Calculated properties

With MACE-MPA-0 (machine-learned potential), we obtain for Ca3ZnO in Pm-3m a longitudinal speed of sound in a polycrystal of 5.234 km/s, a transverse speed of sound in a polycrystal of 3.026 km/s and an elastic Debye temperature of 352.6 K. Calculations on Sn2Ge4Si3C3 in Cm with PET-OMat-S (machine-learned potential) yield a longitudinal speed of sound in a polycrystal of 5.456 km/s, a transverse speed of sound in a polycrystal of 3.079 km/s and an elastic Debye temperature of 386.4 K. Calculations on CoNiCu2 in P4/mmm, tetragonal with PBEsol yield a longitudinal speed of sound in a polycrystal of 5.508 km/s, a transverse speed of sound in a polycrystal of 2.680 km/s and an elastic Debye temperature of 404.6 K. Calculations on MgBe2ZnSe3S in Cm with PBEsol yield a longitudinal speed of sound in a polycrystal of 5.290 km/s, a transverse speed of sound in a polycrystal of 2.841 km/s and an elastic Debye temperature of 350.7 K. Calculations on NiPdFe2Mn2 in P2/m, monoclinic with PBEsol (remark: doubtful) yield a longitudinal speed of sound in a polycrystal of 5.795 km/s, a transverse speed of sound in a polycrystal of 3.542 km/s and an elastic Debye temperature of 520.9 K. Calculations on BeMgSi2As4 in I-4, tetragonal with PBEsol yield a longitudinal speed of sound in a polycrystal of 5.651 km/s, a transverse speed of sound in a polycrystal of 3.158 km/s and an elastic Debye temperature of 378.9 K. With HSE06, we obtain for ordered ZnTe0.5Se0.5 in Cm, monoclinic a longitudinal speed of sound in a polycrystal of 3.313 km/s, a transverse speed of sound in a polycrystal of 1.481 km/s and an elastic Debye temperature of 158.5 K. Calculations on Ga6Ni2ZrHf3 in R3m, rhombohedral with PBEsol yield a longitudinal speed of sound in a polycrystal of 4.959 km/s, a transverse speed of sound in a polycrystal of 2.816 km/s and an elastic Debye temperature of 373.4 K. With PBEsol, we obtain for NbTaGe2Si2 in Amm2, orthorhombic a longitudinal speed of sound in a polycrystal of 6.389 km/s, a transverse speed of sound in a polycrystal of 3.954 km/s and an elastic Debye temperature of 524.3 K. Calculations on BeK2RbCsAs2 in R3m, rhombohedral with HISS yield a longitudinal speed of sound in a polycrystal of 2.779 km/s, a transverse speed of sound in a polycrystal of 1.293 km/s and an elastic Debye temperature of 128.8 K. With PBEsol, we obtain for Ba4Si2Se7S in Pm, monoclinic a longitudinal speed of sound in a polycrystal of 3.221 km/s, a transverse speed of sound in a polycrystal of 1.773 km/s and an elastic Debye temperature of 192.0 K. With PBEsol, we obtain for SnSi3CGe3 in Pm a longitudinal speed of sound in a polycrystal of 5.585 km/s, a transverse speed of sound in a polycrystal of 3.151 km/s and an elastic Debye temperature of 384.7 K. Calculations on Al4InAsPSb3 in Cm, monoclinic with PET-OMat-S (machine-learned potential) yield a longitudinal speed of sound in a polycrystal of 4.716 km/s, a transverse speed of sound in a polycrystal of 2.653 km/s and an elastic Debye temperature of 290.6 K. With PBEsol, we obtain for Fe4CaSrGe4 in Cmmm, orthorhombic a longitudinal speed of sound in a polycrystal of 5.057 km/s, a transverse speed of sound in a polycrystal of 2.783 km/s and an elastic Debye temperature of 362.8 K. Calculations on Ra2NaO6I in Fm-3m, cubic with PET-MAD-S 1.6 (machine-learned potential) yield a longitudinal speed of sound in a polycrystal of 4.203 km/s, a transverse speed of sound in a polycrystal of 2.474 km/s and an elastic Debye temperature of 328.6 K. Calculations on Ir2ZnS4 in Fd-3m, cubic with PET-OMAD-S (machine-learned potential) yield a longitudinal speed of sound in a polycrystal of 4.820 km/s, a transverse speed of sound in a polycrystal of 2.574 km/s and an elastic Debye temperature of 329.9 K. With PET-MAD-S 1.6 (machine-learned potential), we obtain for CdPdTi6 in Pm-3, cubic a longitudinal speed of sound in a polycrystal of 5.498 km/s, a transverse speed of sound in a polycrystal of 3.010 km/s and an elastic Debye temperature of 390.4 K. With PBEsol, we obtain for GaSrCaSi in Amm2, orthorhombic a longitudinal speed of sound in a polycrystal of 4.854 km/s, a transverse speed of sound in a polycrystal of 2.936 km/s and an elastic Debye temperature of 324.3 K. Calculations on LiMoTiZr in F-43m, cubic with PET-MAD-S 1.6 (machine-learned potential) yield a longitudinal speed of sound in a polycrystal of 5.117 km/s, a transverse speed of sound in a polycrystal of 2.389 km/s and an elastic Debye temperature of 311.2 K. With PBEsol, we obtain for Zn2Be2Te3Se in Pm, monoclinic a longitudinal speed of sound in a polycrystal of 4.311 km/s, a transverse speed of sound in a polycrystal of 2.432 km/s and an elastic Debye temperature of 281.5 K. With SevenNet-l3i5 (machine-learned potential), we obtain for TiZr3N in Pm-3m, cubic a longitudinal speed of sound in a polycrystal of 5.466 km/s, a transverse speed of sound in a polycrystal of 2.433 km/s and an elastic Debye temperature of 308.1 K. With LDA, we obtain for Hg2CdMgTe4 in P-42m, tetragonal a longitudinal speed of sound in a polycrystal of 3.142 km/s, a transverse speed of sound in a polycrystal of 1.402 km/s and an elastic Debye temperature of 146.4 K. With PBEsol, we obtain for Zn4Au2PtRh5 in I4/mmm, tetragonal a longitudinal speed of sound in a polycrystal of 4.645 km/s, a transverse speed of sound in a polycrystal of 2.161 km/s and an elastic Debye temperature of 300.6 K. With PET-OMAD-S (machine-learned potential), we obtain for CrMo3 in Pm-3n, cubic a longitudinal speed of sound in a polycrystal of 6.274 km/s, a transverse speed of sound in a polycrystal of 3.119 km/s and an elastic Debye temperature of 426.9 K. Calculations on AlZn2PdGd in Imm2, orthorhombic with PBEsol yield a longitudinal speed of sound in a polycrystal of 3.984 km/s, a transverse speed of sound in a polycrystal of 1.696 km/s and an elastic Debye temperature of 217.6 K. Calculations on LiTiPdIn in F-43m with PET-OMAD-S (machine-learned potential) yield a longitudinal speed of sound in a polycrystal of 4.813 km/s, a transverse speed of sound in a polycrystal of 2.471 km/s and an elastic Debye temperature of 329.6 K. With PET-OMAD-S (machine-learned potential), we obtain for AgLaMg2 in F-43m, cubic a longitudinal speed of sound in a polycrystal of 3.268 km/s, a transverse speed of sound in a polycrystal of 1.293 km/s and an elastic Debye temperature of 150.5 K. Calculations on Cd6TeSe5 in P31m, trigonal with PBEsol yield a longitudinal speed of sound in a polycrystal of 3.488 km/s, a transverse speed of sound in a polycrystal of 1.605 km/s and an elastic Debye temperature of 175.1 K. Calculations on Ir7Mn in Fm-3m, cubic with SevenNet-0 (machine-learned potential) (remark: not the ground state) yield a longitudinal speed of sound in a polycrystal of 4.543 km/s, a transverse speed of sound in a polycrystal of 1.845 km/s and an elastic Debye temperature of 256.3 K. With LDA, we obtain for In2KCs2I5 in C2/m, monoclinic a longitudinal speed of sound in a polycrystal of 2.350 km/s, a transverse speed of sound in a polycrystal of 1.191 km/s and an elastic Debye temperature of 112.8 K. Calculations on Co4Lu3LaSi4 in I4mm, tetragonal with PBEsol yield a longitudinal speed of sound in a polycrystal of 4.261 km/s, a transverse speed of sound in a polycrystal of 2.335 km/s and an elastic Debye temperature of 303.4 K. Calculations on AuPtMg2Sb2 in P-4m2, tetragonal with r²SCAN yield a longitudinal speed of sound in a polycrystal of 4.117 km/s, a transverse speed of sound in a polycrystal of 2.206 km/s and an elastic Debye temperature of 263.4 K.